## K2MnVO4 (Pc)
r²SCAN+U results
magnetic moment: 0.0 Bohr magnetons per atom

## sodium iodate (R3m)
r²SCAN+rVV10 results
magnetic moment: 0.0 Bohr magnetons per atom

## MoNiP8 (P-31c)
DFT (PBE) results
magnetic moment: 0.0 Bohr magnetons per atom

## Ti6InTe (Pm-3)
DFT (PBE) results
magnetic moment: 0.0 Bohr magnetons per atom

## Sr2YBiO6 (Fm-3m)
DFT (PBE) results
magnetic moment: 0.0 Bohr magnetons per atom

## U5Sb3Te (P63/mcm)
DFT (PBE) results
magnetic moment: 1.6 Bohr magnetons per atom

## ordered K0.5Li0.5F (C2/c)
hybrid DFT (HSE06) results
magnetic moment: 0.0 Bohr magnetons per atom

## LiMnN2 (I-42d)
DFT (r2SCAN) results
magnetic moment: 0.0 Bohr magnetons per atom

## ScMn3FePt5 (I41md)
DFT (r2SCAN) results
remark: the magnetic order is undecided
magnetic moment: 0.0 Bohr magnetons per atom

## BiSbAs2 (R3m)
DFT (r2SCAN) results
magnetic moment: 0.0 Bohr magnetons per atom

## MgCuGe (Pnma)
DFT (r2SCAN) results
magnetic moment: 0.0 Bohr magnetons per atom

## CaPd2Zn3 (P6/mmm)
DFT (r2SCAN) results
magnetic moment: 0.0 Bohr magnetons per atom